1. ordered Mg0.5Zn0.5SnO3 [R3, rhombohedral], at p = 2 GPa: PBEsol V/N 11.3 Å³ per atom
2. Cs2Sr2Cl3Br3 [P-4m2]: PBEsol (remark: doubtful) directional harmonic mean hole mass ⟨1/mh*⟩⁻¹ 2.027 m_0
3. Cu2O [Pn-3m]: LDA (VWN) theoretical minimum direct energy gap 0.586 eV; vs measured: band gap 2.17 eV (300 K, direct)
4. MoP [P-6m2]: r²SCAN D(E) averaged from about 0.2 eV below to about 0.2 eV above EF 0.378 states/eV per atom, average Fermi velocity 6.363 10⁵ m/s
5. LuTaO4 [I41/amd, tetragonal]: PET-OMAD-S (machine-learned potential) (remark: without LO-TO splitting) ω_max(Γ) 890 cm⁻¹
6. W2Mo2S7Se [P3m1], +2% biaxial strain in the (0001) plane: SevenNet-l3i5+D3(BJ) (machine-learned potential) E_strained − E_unstrained 11.26 meV/atom, direction-averaged in-plane stress σip (positive for tension) 4.939 GPa
7. Sr2RuSnO6 [P4/mmm, tetragonal]: SCAN (remark: not the ground state; doubtful: a missing or small moment may come from starting with too little spin, or none) net magnetization 0.00 μB per atom
8. RuCu2 [I4/mmm, tetragonal], with the lattice vectors of CoCu2: PBE D(E) averaged from about 0.2 eV below to about 0.2 eV above EF 0.733 states/eV per atom, average Fermi velocity 4.635 10⁵ m/s
9. Mo6C5 [C2/m]: PW91 D(E) averaged from about 0.4 eV below to about 0.4 eV above EF 0.606 states/eV per atom
10. LaAgO2 [P-6m2, hexagonal], biaxial ε∥ = -4.5%, (0001) plane: PBE length of lattice vector a 4.013 Å, c lattice constant 4.970 Å, crystal density 6.677 g/cm³, nearest-neighbor distance averaged over all atoms 2.317 Å, shortest center-to-vertex distance in the Ag coordination polyhedron 2.317 Å, longest Ag–X distance (X = first-shell neighbor) 2.485 Å
11. W2SSe3 [P3m1]: LDA directional harmonic mean hole mass ⟨1/mh*⟩⁻¹ 0.799 m_0
12. Ni3SeO6 [R3]: LDA (remark: not the ground state; doubtful: it includes the strain energy of another functional's geometry) ΔEf -0.81 eV/atom
13. fluorite-type CoSi2, at p = 6 GPa: r²SCAN length of lattice vector a 5.264 Å, crystal density 5.243 g/cm³, nearest-neighbor distance averaged over all atoms 2.279 Å, shortest center-to-vertex distance in the Co coordination polyhedron 2.279 Å, longest Co–X distance (X = first-shell neighbor) 2.279 Å, volume strain εV -2.793 %; vs measured: CoSi2 (cubic, Fm-3m) at ambient pressure: density 4.94 g/cm³ (theoretical density); CoSi2 (fluorite type, Fm-3m) at ambient pressure: a = 5.376 Å
14. PbGeO2 [Cm, monoclinic]: rev-vdW-DF2 shortest center-to-vertex distance in the Ge coordination polyhedron 1.902 Å, longest Ge–X distance (X = first-shell neighbor) 1.977 Å
15. Ba2RuNbO6 [P4/mmm, tetragonal]: SevenNet-l3i5 (machine-learned potential) stiffness matrix element C44 68.64 GPa, isotropic Poisson ratio (VRH) 0.297, longitudinal wave speed cL in a polycrystal 6.171 km/s, polycrystalline transverse sound velocity 3.317 km/s, Debye temperature from elastic wave velocities 458.8 K
16. InGaAl4P6 [C222], +1.5% uniaxial strain along [010]: GW (G₀W₀@PBE) theoretical bandgap energy 2.15 eV